Calculated properties

| Formula | Symmetry | System | Theory | Unpaired electrons (charge +2) | Unpaired electrons (charge +1) | Unpaired electrons (charge 0) | Unpaired electrons (charge -1) | Unpaired electrons (charge -3) |
|---|---|---|---|---|---|---|---|---|
| monoclinic SrSi7N10 | Pc | native N interstitial (N_i) | r2SCAN with HSE06 band edges | 1 | 0.00 | 1 | 0.00 | 0.00 |